Calculations on the gas-phase dissociative electron attachment e⁻ + SbMe2(NEtMe) → SbMe2⁻ + NEtMe with CCSD(T)//ωB97X-D3(BJ) (remark: not checked against measurements) yield an Eth (thermochemical, 0 K) of 1.38 eV.

Calculations on a Si atom (in Cl5Si2; bonded to 2 Cl and Si, and to O of the surface) of the adsorbed product of the step O-H* + Si2Cl6 → O-Si(SiCl3)Cl2* + HCl (SiCl3 = trichlorosilyl) on TiN(111), with a full layer of O in the places of the next N, and H on one O in three (coverage 1.08 per nm²) with r²SCAN on r²SCAN+rVV10 geometries (remark: an idealized termination; the product may have lower forms) yield a Bader charge on Si in the ground state of 2.42 e, a final-state Bader charge of Si, including the core-hole charge of 1.63 e and an adsorbate Bader electron gain in the core-hole state (overstates charge transfer) of 0.72.

Calculations on a C atom (bonded to 3 H and C; one of 4 alike) of intact adsorbed SiH3(NiPr2) on fluorinated (-111) surface of monoclinic HfO2 with 18.3 F atoms per nm² (adsorbate coverage of 0.76 per nm²) with PBEsol ΔSCF on r²SCAN+rVV10 geometries (remark: not checked against measurements; the surface is metastable, as it has a lower form; a bond of the surface opens) yield a C 1s binding energy shift relative to C bonded to 3 H and C in gas-phase SiH3(NiPr2) of -0.26 eV.

With HSE06, we obtain for a near-interface Si DB (three Si back bonds) with extra Br in HfO2/Si(001) (at a depth of 0.6 Å in Si, measured from interface 1 between its upper (001) face and HfO2) (remark: one site in one model; a nearby site is lower; a lower state of another sort isn't counted; the site was built around H, so may be tight; a lower structure may be missing; not checked against measurements) a binding energy relative to an isolated Br atom with the Fermi level at the Si valence band maximum (positive = bound) of 2.12 eV.

With HSE06 on r²SCAN geometries, we obtain for a Ga atom (bonded to 4 O; 2.33 Å from the defect) at interstitial H (charge +1; as a hydroxyl; nearest metals Ga at 2.3 Å, Ga at 2.5 Å, Ga at 2.6 Å, Ga at 3.0 Å and Ga at 3.2 Å) in indium gallium oxide (amorphous, 1 In per 5 Ga) (remark: such values missed their lab check; a learned potential made the glass) a ⁷¹Ga quadrupolar coupling constant C_Q of -16.8 MHz.

Calculations on an O atom (of a hydroxyl; neighbours Ga at 1.91 Å (which has 4 O), Zn at 2.06 Å (4 O), Zn at 2.15 Å (4 O); H at 0.980 Å; 0.98 Å from the defect) at interstitial H (charge -1; as a hydroxyl; nearest metals Ga at 2.4 Å, Zn at 2.4 Å, Zn at 2.5 Å, Zn at 2.6 Å and Zn at 2.7 Å) in gallium zinc oxide (amorphous, 1 Ga per 2 Zn) with HSE06 on r²SCAN geometries (remark: such values missed their lab check; a learned potential made the glass; metals trap two of the electrons, and in HSE06 such forms are almost never as stable as charge +1) yield a ¹⁷O quadrupole coupling constant (C_Q) of -5.39 MHz and an EFG tensor asymmetry of 0.88.

Calculations on the reaction CH3CH(CH3)NC(CH2)NC(CH2)CH3* → CH3C(CH2)NC(CH2)NC(CH3)CH3* + H* on Al/Cu-terminated η2-CuAl(001) (axes b < c < a) with harmonic transition-state theory on r²SCAN+rVV10//rev-vdW-DF2 (remark: the same calculation in rev-vdW-DF2 missed its lab check on barriers) yield a log10 of the forward rate coefficient in s⁻¹ at 200 °C of 0.2, a log10 of the forward rate coefficient in s⁻¹ at 300 °C of 2.5, a log10 of the forward rate coefficient in s⁻¹ at 400 °C of 4.1 and a log10 of the backward rate constant in site⁻¹ s⁻¹ at 300 °C and unit coverages of 7.9.

With HSE06 ΔSCF, we obtain for an O atom (bonded to 1 Si at 1.63 Å and 1 Hf at 1.91 Å with an angle of 163°; 5.1 Å from the defect's centre; at the SiO2/HfO2 interface nearest the channel's lower face) at interstitial H (charge -1; 0.6 Å into the amorphous SiO2 from the SiO2/HfO2 interface nearest the channel's lower face) in a stack of HfO2 on Si(110) with an interfacial SiO2 layer (remark: atoms' shifts narrowly missed their lab check; one small model of the interface) a defect-induced shift in the O 1s binding energy of the same atom of -0.19 eV.